Simulation summary

* Sc2In3AlN6 (Cm), -2.4% biaxial strain in the (001) plane: DFT (PBE) harmonic average of the effective mass of holes over crystal directions 0.539 m0, energy relative to the unstrained structure 14.72 meV/atom, average in-plane stress (σxx + σyy)/2 (tensile > 0) -8.383 GPa
* Li2TaNbO6 (R3), at 1.5 GPa: r2SCAN meta-GGA harmonic average of the effective mass of holes over crystal directions 2.093 m0
* Na2Be3S4 (P-6m2): rSCAN (remark: doubtful) harmonic average of the effective mass of holes over crystal directions 0.739 m0
* In2PBr (P-6m2): DFT-LDA harmonic average of the effective mass of holes over crystal directions 3.132 m0